{"formula": "Y2HfNiCu2Al3", "sg": "Amm2", "xc": "GGA-PBEsol", "volume [Å^3/atom]": 17.4}
{"formula": "lanthanum lutetium oxide (LaLuO3)", "sg": "Pnma, #62", "case": "+1% strain applied along the [100] axis", "xc": "PET-OMat-S (machine-learned potential)", "elastic strain energy [meV/atom]": 0.875, "longitudinal stress in uniaxial tension (+) or compression (−) [GPa]": 1.924}
{"formula": "Ba3TiSn2O9", "sg": "P-3m1, #164", "xc": "r²SCAN+D3(BJ)-ATM", "average electronic part of the relative permittivity": 4.664, "long-wavelength refractive index n∞ averaged over polarisation directions": 2.159, "double refraction (ne − no)": -0.009}
{"formula": "Hf2RhAu3", "sg": "P4mm", "case": "+0.5% uniaxial strain along [110]", "xc": "TM", "calculated bandgap energy [eV]": 0.00}
{"formula": "CsC2O2", "sg": "C2/m, #12", "case": "+1.2% strain applied along the [010] axis", "xc": "MS1", "remark": "doubtful: it relaxed to a cell whose proportions differ from the given one's by over 8%", "volume [Å^3/atom]": 20.1}
{"formula": "CsMgSb", "sg": "P4/nmm, #129", "xc": "GW (G0W0@r²SCAN)", "calculated bandgap energy [eV]": 1.80}
{"formula": "InGa5Te3Se3", "sg": "Cm, #8", "case": "-2% strain applied along the [010] axis", "xc": "LDA", "calculated bandgap energy [eV]": 1.09}
{"formula": "CdHg2In3Sb3Te3", "sg": "Cm, #8", "xc": "HSE", "E_form [eV/atom]": -0.31}
{"formula": "In2PbF4", "sg": "I4/mmm, #139", "xc": "r²SCAN+rVV10", "lowest optical phonon frequency at Γ (imaginary shown as negative) [cm⁻¹]": 53.93}
{"formula": "bismuth selenide (Bi2Se3)", "sg": "P2_1/m, #11", "case": "under biaxial strain of -3% in the (100) plane", "xc": "GGA-PBEsol", "remark": "doubtful", "average electronic part of the relative permittivity": 16.73, "long-wavelength refractive index n∞ averaged over polarisation directions": 4.090, "experimental value": "unstrained Bi2Se3 (R-3m): electronic permittivity 29 (in the basal plane)"}
{"formula": "MnBeZn2O4", "sg": "I-42m, #121", "case": "-2.4% strain applied along the [110] axis", "xc": "GGA-PBEsol", "remark": "without LO-TO splitting", "highest optical phonon frequency at Γ [cm⁻¹]": 672}
{"formula": "Fe2GeS4", "sg": "I-42m", "xc": "r²SCAN", "bulk modulus B [GPa]": 43}
{"formula": "3R delafossite YCuO2", "case": "+3% [11-20]/[1-100] shear strain", "xc": "r²SCAN", "average nearest-neighbor distance [Å]": 1.930, "minimum first-shell distance around Cu [Å]": 1.817, "largest Cu–ligand distance in the first coordination shell [Å]": 1.817}
{"formula": "Hg3Zn2Te5", "sg": "I-4m2, #119", "case": "-2.4% strain applied along the [001] axis", "xc": "BLYP", "calculated bandgap energy [eV]": 0.00}
{"formula": "Zr3PtRh2Zn3", "sg": "P-62m, #189", "xc": "GGA-PBEsol", "bulk modulus B [GPa]": 160}
{"formula": "Cu2TiAs2", "sg": "P-3m1, #164", "case": "lattice fixed to that of Cu2HfAs2", "xc": "GGA-PBEsol", "remark": "without LO-TO splitting", "highest optical phonon frequency at Γ [cm⁻¹]": 211}
{"formula": "Au2Ag5", "sg": "C2/m, #12", "xc": "HSE", "calculated bandgap energy [eV]": 0.00}
{"formula": "strontium orthosilicate (Sr2SiO4)", "sg": "P2_1/m, #11", "xc": "revPBE0", "volume [Å^3/atom]": 15.3}
{"formula": "Ge3SeS5", "sg": "R3, #146", "xc": "HISS", "calculated bandgap energy [eV]": 1.48}
{"formula": "Sr2PdO4", "sg": "Cmmm", "xc": "M06-SX", "calculated bandgap energy [eV]": 2.97}
{"formula": "ScLiSe2", "sg": "P-3m1, #164", "xc": "GGA-PBEsol", "calculated smallest direct gap [eV]": 1.783}
{"formula": "Sr2PtPd3", "sg": "R-3m", "case": "-0.8% biaxial strain in the (10-10) plane", "xc": "GGA-PBEsol", "volume [Å^3/atom]": 19.4}
{"formula": "MgRh2In", "sg": "Fm-3m, #225", "xc": "HSE12", "calculated bandgap energy [eV]": 0.00}
{"formula": "KSnAs", "sg": "P3m1, #156", "xc": "GGA-PBEsol", "bulk modulus B [GPa]": 28}
{"formula": "Sr3CaBr8", "sg": "I4/mmm", "xc": "HSE12s", "volume [Å^3/atom]": 32.9}
{"formula": "HfZr5Rh4Cu2", "sg": "I4mm", "case": "+1.5% biaxial strain in the (110) plane", "xc": "HISS", "calculated bandgap energy [eV]": 0.00}
{"formula": "Rb2TiCl4Br2", "sg": "I4/mmm, #139", "case": "under biaxial strain of +2.4% in the (001) plane", "xc": "PET-OMat-S+D3(BJ) (machine-learned potential)", "volume [Å^3/atom]": 29.4}
{"formula": "Sr2Hf2ZrO8", "sg": "C2/m, #12", "xc": "HSE", "density [g/cm^3]": 6.300, "average nearest-neighbor distance [Å]": 2.129, "a [Å]": 11.86, "lattice parameter b [Å]": 6.515, "lattice parameter c [Å]": 5.480, "β (conventional cell) [deg]": 110.7}
{"formula": "LaTaN2O", "sg": "Pmc2_1, #26", "xc": "GGA-PBEsol", "bulk modulus B [GPa]": 185}
{"formula": "Cs2Ag2TiS4", "sg": "C222", "xc": "HSE", "CBM effective mass [m0]": 0.72}
{"formula": "IrPt2Al2", "sg": "P-3m1", "xc": "r²SCAN", "a [Å]": 4.107, "lattice parameter c [Å]": 5.172, "density [g/cm^3]": 13.99, "average nearest-neighbor distance [Å]": 2.515, "minimum first-shell distance around Al [Å]": 2.508, "largest Al–ligand distance in the first coordination shell [Å]": 3.003}
{"formula": "Hf3TiN4", "sg": "I4/mmm, #139", "xc": "r²SCAN", "volume [Å^3/atom]": 11.2}